First-principles data

Q: What does DFT-HSE06 give for neutral antisite Cu on the W sublattice (Cu_W) in calcium copper tungsten oxide CaCuW₂O₈ [P1̄, #2] (36-atom simulation cell)?
A: The theoretical occupied-unoccupied gap is 1.894 eV, the net spin magnetization integrated over the cell is 4 Bohr magnetons and the maximum local spin moment is 0.870 Bohr magnetons.

Task: estimate the DFT (LDA) result for Hg3 S1 Te2 [Cm, #8].
Answer: theoretical occupied-unoccupied gap 0.000 eV

Task: estimate the DFT-HSE06 result for intermetallic TaFe₂Al [P4/mmm, #123].
Answer: theoretical occupied-unoccupied gap 0.030 eV

Task: estimate the DFT-PBEsol result for a Se atom occupying a Bi lattice site (Se_Bi) in Bi1 Sb3 Y4 [Pm3̄m, #221] (1 in every 4 substituted).
Answer: theoretical occupied-unoccupied gap 0.000 eV

Q: What does DFT-HSE06 give for a neutral vacancy on the P sublattice (V_P) (site 3 of 3) in ordered Ta₀.₁₂₅Nb₀.₈₇₅As₀.₃₇₅P₀.₆₂₅ [C2, #5] (32-atom simulation cell)?
A: The theoretical occupied-unoccupied gap is 0.000 eV.

Q: What does GW (G0W0@r2SCAN) give for a neutral C interstitial in SiO2 [P1] (24-atom cell)?
A: The theoretical occupied-unoccupied gap is 5.669 eV.

Task: estimate the DFT-HSE06 result for a Fe atom occupying a Ga lattice site (Fe_Ga) in gallium monosulfide [R3̄m, #166] (1 in every 14 substituted).
Answer: theoretical occupied-unoccupied gap 1.085 eV, net spin magnetization integrated over the cell 5 Bohr magnetons and maximum local spin moment 3.746 Bohr magnetons

Task: estimate the DFT-r2SCAN result for P substituting for O (2-fold site) in In2Ge2O7 [Fd-3m] (1 in 28) (remark: doubtful: the k-points may have missed a band edge, or a crossing of bands).
Answer: theoretical occupied-unoccupied gap 0.098 eV

Task: estimate the r2SCAN50 result for an Y atom occupying a Ba lattice site (Y_Ba) in barium titanium hafnium oxide BaTi₂HfO₆ [Pmn2₁, #31] (1 in every 4 substituted) (remark: doubtful: the k-mesh, or the interpolation on it, may be too coarse).
Answer: theoretical occupied-unoccupied gap 1.812 eV

Task: estimate the HSE06+D3(BJ) result for a Ti atom occupying a Bi lattice site (Ti_Bi) (6-fold site) in ordered BiSeCl₀.₅I₀.₅ [P3m1, #156] (1 in every 8 substituted).
Answer: theoretical occupied-unoccupied gap 1.561 eV, net spin magnetization integrated over the cell 1 Bohr magnetons and maximum local spin moment 0.880 Bohr magnetons

Q: What does MS1 give for Se substituting for Sb (site 5 of 5) in Ga5AlPSb5 [P1] (1 in 10)?
A: The theoretical occupied-unoccupied gap is 0.000 eV.

Task: estimate the rev-vdW-DF2 result for a neutral O interstitial in Ga3AlNAs3 [Pmm2] (32-atom cell).
Answer: theoretical occupied-unoccupied gap 0.186 eV

Q: What does DD-PBE0 give for a neutral vacancy on the O sublattice (V_O) in Ag1 O2 Rb5 Te1 [P4/mmm, #123] (36-atom simulation cell)?
A: The theoretical occupied-unoccupied gap is 2.093 eV.

Task: estimate the r2SCAN+rVV10+SOC result for Pb substituting for In in LaInPo2 [Amm2] (1 in 6).
Answer: theoretical occupied-unoccupied gap 0.000 eV

Q: What does DFT-HSE06 give for the tantalum sulfide Ta₃S₅ [P1, #1]?
A: The theoretical occupied-unoccupied gap is 0.026 eV.

Task: estimate the r2SCAN+D3(BJ) result for Rh substituting for Mo in 2H-MoSe2 [P63/mmc] (1 in 8).
Answer: theoretical occupied-unoccupied gap 0.000 eV

Task: estimate the DD-r2SCANH result for H substituting for O (site 2 of 3) in ZrMoO5 [C2/c] (1 in 20).
Answer: theoretical occupied-unoccupied gap 3.262 eV and net spin magnetization integrated over the cell 1 Bohr magnetons

Task: estimate the OFR2 result for Al3 As1 Ga4 Sb6 [P1, #1].
Answer: theoretical occupied-unoccupied gap 0.000 eV

Task: estimate the r2SCAN+D3(BJ)-ATM result for Sn substituting for P (site 4 of 5) in In4Al2NP5 [Pm] (1 in 10) (remark: doubtful: the moment doesn't fit the electron count, so bands are partly filled on this k-mesh).
Answer: theoretical occupied-unoccupied gap 0.000 eV

Task: estimate the DFT-r2SCAN result for Mo substituting for Li in Li2O [Fm-3m] (1 in 32).
Answer: theoretical occupied-unoccupied gap 1.502 eV

Q: What does mBEEF give for a neutral O interstitial (Oᵢ) in lead(II) squarate [I4₁/amd, #141] (36-atom simulation cell)?
A: The theoretical occupied-unoccupied gap is 1.168 eV.

Task: estimate the DFT-PBEsol result for As1 Cs3 Fe3 Li3 S5 [P1̄, #2] (dopants close together).
Answer: theoretical occupied-unoccupied gap 0.000 eV

Q: What does DFT-HSE06 give for a neutral H interstitial (Hᵢ) in barium scandium tungsten oxide Ba₃Sc₂WO₉ [P3̄m1, #164] (30-atom simulation cell)?
A: The theoretical occupied-unoccupied gap is 0.000 eV.

Q: What does DSH give for Br substituting for O (site 1 of 7) in Ba3V4O13 [C2/c] (1 in 26)?
A: The theoretical occupied-unoccupied gap is 2.914 eV, the net spin magnetization integrated over the cell is 1 Bohr magnetons and the maximum local spin moment is 0.459 Bohr magnetons.